Computed values

Q: What does r2SCAN with HSE06 band edges give for a Sn contact to GaSb (110) (remark: this method failed a lab check: a barrier's change between two contacts on one III–V crystal; this method failed a lab check: a barrier's change between two nitrides or other such compounds on Si or Ge)?
A: The φBn is 0.399 eV and the φBp is 0.138 eV.

Q: What does r2SCAN+rVV10 with HSE06 band edges give for the SrSn (010) (Cmcm)/SiO2 (101) (I-42d) interface (remark: this method failed a lab check: a barrier's change between two metals on one substrate)?
A: The φBn is 2.01 eV and the φBp is 5.81 eV.

Q: What does r2SCAN+rVV10 with HSE06 band edges give for Fm-3m VN(100) on I4/mmm Ba3In2O6(001) (remark: this method failed a lab check: a barrier's change between two metals on one substrate)?
A: The φBn is -0.558 eV and the φBp is 2.67 eV.

Q: What does r2SCAN with HSE06 band edges give for a K contact to InAlP2 (110) (remark: this method failed a lab check: a barrier's change between two contacts on one III–V crystal; this method failed a lab check: a barrier's change between two nitrides or other such compounds on Si or Ge)?
A: The φBn is 1.21 eV and the φBp is 1.02 eV.

Q: What does r2SCAN with HSE06 band edges give for Li on CdTe(001) (remark: this method failed a lab check: a barrier's change between two contacts on one III–V crystal; this method failed a lab check: a barrier's change between two nitrides or other such compounds on Si or Ge)?
A: The φBn is -0.555 eV and the φBp is 1.80 eV.

Task: estimate the r2SCAN+rVV10 with HSE06 band edges result for Ir (111)/Ti-terminated PbTiO3 (100) (tetragonal perovskite structure).
Answer: φBn 0.965 eV

Q: What does r2SCAN+rVV10 with HSE06 band edges give for the LaSn3 (100) (Pm-3m)/Ba3In2O6 (001) (I4/mmm) interface (remark: this method failed a lab check: a barrier's change between two metals on one substrate)?
A: The φBn is -0.242 eV and the φBp is 2.36 eV.

Q: What does r2SCAN with hybrid band edges give for a-Al0.9Sc0.1O1.5 on 4H-SiC (remark: a learned potential made the glass; this method failed a lab check: barrier for electrons)?
A: The electron injection barrier is 1.11 eV.

Q: What does r2SCAN with HSE06 band edges give for a Eu contact to GaP (001) (remark: this method failed a lab check: a barrier's change between two contacts on one III–V crystal; this method failed a lab check: a barrier's change between two nitrides or other such compounds on Si or Ge)?
A: The φBn is 0.944 eV and the φBp is 1.29 eV.

Q: What does r2SCAN+rVV10 with HSE06 band edges give for the SrHg (110) (Pm-3m)/LaBr3 (10-11) (P63/m) interface (remark: this method failed a lab check: a barrier's change between two metals on one substrate)?
A: The φBn is 0.632 eV and the φBp is 3.77 eV.

Task: estimate the r2SCAN+rVV10 with HSE06 band edges result for the Al (100) (Fm-3m)/BaO2 (001) (I4/mmm) interface (remark: this method failed a lab check: a barrier's change between two metals on one substrate).
Answer: φBn 2.21 eV and φBp 1.64 eV

Task: estimate the r2SCAN+rVV10 with HSE06 band edges result for the Ag (111) (Fm-3m)/La2Hf2O7 (110) (Fd-3m) interface (remark: this method failed a lab check: a barrier's change between two metals on one substrate).
Answer: φBn 2.59 eV and φBp 3.31 eV